Computed values

PBE0 predicts that InGaAl3As3Sb2 (C222) (remark: doubtful: it includes the strain energy of another functional's geometry) has an energy of mixing from Ga2Al3As3Sb2 and In2Al3As3Sb2 in the I-4m2 structure of 0.089 meV/atom.